When Ta solute at the Σ9 (114)[1-10] STGB in fcc Rh (segregant areal density 0.82 nm^-2) is calculated with RPBE (remark: the same calculation in r2SCAN missed its lab check), the segregation energy at the most stable site, relative to the most stable site in bulk Rh (negative = bound) is -0.36 eV.